DFT results

Within DFT (PBEsol), diffusion of O along the Σ3 (112) symmetric tilt grain boundary with a [1-10] tilt axis in bcc Ta (remark: the same calculation in r2SCAN missed its lab check) is found to have a diffusion barrier of interstitial O along [1-10] of 1.48 eV and a diffusion barrier of interstitial O along [11-1] of 1.46 eV.